Calculated properties

With r²SCAN+rVV10, we obtain for C18H12F4 [P-1] a closest C–H contact distance of 1.08 Å, a closest C–F contact distance of 1.35 Å and a distance between nearest carbon atoms of 1.36 Å.